SnHfO4 in P21/m
functional: HSEsol
computed electronic band gap: 4.16 eV

TaGaP in P-62m
functional: SCAN
N(E) within ~0.2 eV of EF: 0.418 states/eV per atom

AgNi2Al in P3m1, -2.4% biaxial strain in the (10-10) plane
functional: EAM (force field)
energy relative to the unstrained structure: 8.559 meV/atom
average in-plane stress (tensile positive): -4.104 GPa

K2MgH4 in I4/mmm, +1.2% biaxial strain in the (001) plane
functional: PBEsol
remark: without LO-TO splitting
highest-frequency Γ mode without LO–TO splitting: 1135 cm-1